Calculated properties

## gaseous MgCl(NiPr2), name: chloro(diisopropylamido)magnesium
binary-encounter-Bethe (BEB) theory on Hartree-Fock orbitals with an ωB97M-V threshold results
remark: this method missed its lab check
maximum total electron-impact ionization cross section: 23.6 Å²

## gaseous SbMe2(NiPr2), name: (diisopropylamido)dimethylantimony
binary-encounter-Bethe (BEB) theory on G0W0 levels//ωB97X-D3(BJ) results
remark: this method missed its lab check
maximum total electron-impact ionization cross section: 32.2 Å²

## gaseous BF3, name: boron trifluoride
binary-encounter-Bethe (BEB) theory on Hartree-Fock orbitals with an ωB97M-V threshold results
remark: this method missed its lab check; its ionization threshold is unsure
maximum total electron-impact ionization cross section: 4.17 Å²

## gaseous ScCl2(SH), name: dichloro(sulfanyl)scandium
binary-encounter-Bethe (BEB) theory on G0W0 levels//ωB97X-D3(BJ) results
remark: not checked against measurements
maximum total electron-impact ionization cross section: 14.6 Å²
electron energy at the peak of the ionisation cross section: 66 eV

## gaseous BeS, name: beryllium monosulfide
binary-encounter-Bethe (BEB) theory on Hartree-Fock orbitals with an ωB97M-V threshold results
remark: this method missed its lab check
maximum total electron-impact ionization cross section: 7.32 Å²

## gaseous HfF4(AsH3), name: (arsine)tetrafluorohafnium
binary-encounter-Bethe (BEB) theory on G0W0 levels//ωB97X-D3(BJ) results
remark: not checked against measurements
maximum total electron-impact ionization cross section: 12.8 Å²
electron energy at the peak of the ionisation cross section: 96 eV

## gaseous Ag(OH), name: hydroxosilver
binary-encounter-Bethe (BEB) theory on G0W0 levels//ωB97X-D3(BJ) results
remark: not checked against measurements
maximum total electron-impact ionization cross section: 8.49 Å²
electron energy at the peak of the ionisation cross section: 86 eV

## gaseous RuOI, name: iodooxoruthenium
binary-encounter-Bethe (BEB) theory on G0W0 levels//ωB97X-D3(BJ) results
remark: not checked against measurements; a ground state's spin is unsure
maximum total electron-impact ionization cross section: 12.6 Å²
electron energy at the peak of the ionisation cross section: 68 eV

## gaseous Ni(PMe3), name: (trimethylphosphine)nickel
binary-encounter-Bethe (BEB) theory on G0W0 levels//ωB97X-D3(BJ) results
remark: not checked against measurements; a ground state's spin is unsure
maximum total electron-impact ionization cross section: 21.0 Å²
electron energy at the peak of the ionisation cross section: 77 eV

## gaseous MnCl, name: manganese monochloride
binary-encounter-Bethe (BEB) theory on G0W0 levels//ωB97X-D3(BJ) results
remark: not checked against measurements
maximum total electron-impact ionization cross section: 7.56 Å²
electron energy at the peak of the ionisation cross section: 68 eV

## gaseous NiCp(OH), name: (cyclopentadienyl)(hydroxo)nickel
binary-encounter-Bethe (BEB) theory on G0W0 levels//ωB97X-D3(BJ) results
remark: not checked against measurements
maximum total electron-impact ionization cross section: 16.9 Å²
electron energy at the peak of the ionisation cross section: 87 eV

## gaseous SiMe3(NHMe), name: trimethyl(methylamino)silane
binary-encounter-Bethe (BEB) theory on G0W0 levels//ωB97X-D3(BJ) results
remark: this method missed its lab check
maximum total electron-impact ionization cross section: 18.9 Å²

## gaseous MgEtCl, name: chloro(ethyl)magnesium
binary-encounter-Bethe (BEB) theory on Hartree-Fock orbitals with an ωB97M-V threshold results
remark: this method missed its lab check
maximum total electron-impact ionization cross section: 11.8 Å²

## gaseous RhF(OH), name: fluoro(hydroxo)rhodium
binary-encounter-Bethe (BEB) theory on G0W0 levels//ωB97X-D3(BJ) results
remark: not checked against measurements
maximum total electron-impact ionization cross section: 9.08 Å²
electron energy at the peak of the ionisation cross section: 92 eV

## gaseous SiMe2(OSiH3), name: dimethyl(siloxo)silicon
binary-encounter-Bethe (BEB) theory on G0W0 levels//ωB97X-D3(BJ) results
remark: this method missed its lab check
maximum total electron-impact ionization cross section: 15.6 Å²

## gaseous SnH3Et, name: ethyltrihydridotin
binary-encounter-Bethe (BEB) theory on G0W0 levels//ωB97X-D3(BJ) results
remark: this method missed its lab check
maximum total electron-impact ionization cross section: 11.5 Å²